We ran GLLB-SC on Ba3B2N4 (P212121) and found that its calculated ΔEg (smallest vertical gap minus band gap, GLLB-SC) is 0.15 eV.

We ran GLLB-SC on Ba2GeAs2 (P21/c) and found that its calculated ΔEg (smallest vertical gap minus band gap, GLLB-SC) is 0.26 eV.

We ran GLLB-SC on HgCuTeI (Pmma) and found that its calculated ΔEg (smallest vertical gap minus band gap, GLLB-SC) is 0.00 eV.

We ran GLLB-SC on wolframite-type indium tantalate and found that its calculated ΔEg (smallest vertical gap minus band gap, GLLB-SC) is 0.12 eV.

We ran GLLB-SC on strontium selenate (P2_1/c) and found that its calculated ΔEg (smallest vertical gap minus band gap, GLLB-SC) is 0.02 eV.

When chalcopyrite CuBS2 is calculated with GLLB-SC, the calculated ΔEg (smallest vertical gap minus band gap, GLLB-SC) is 0.00 eV.

We ran GLLB-SC on CoSb2-type rhodium diphosphide and found that its calculated ΔEg (smallest vertical gap minus band gap, GLLB-SC) is 0.30 eV.

When austinite calcium zinc arsenate hydroxide is calculated with GLLB-SC, the calculated ΔEg (smallest vertical gap minus band gap, GLLB-SC) is 0.00 eV.

We ran GLLB-SC on TaLiO2 (P6_3/mmc) and found that its calculated ΔEg (smallest vertical gap minus band gap, GLLB-SC) is 0.00 eV.

We ran GLLB-SC on AlCu2BS4 (I-4) and found that its calculated ΔEg (smallest vertical gap minus band gap, GLLB-SC) is 0.00 eV.

We ran GLLB-SC on Zr2O(AsO4)2 (C2/m) and found that its calculated ΔEg (smallest vertical gap minus band gap, GLLB-SC) is 0.04 eV.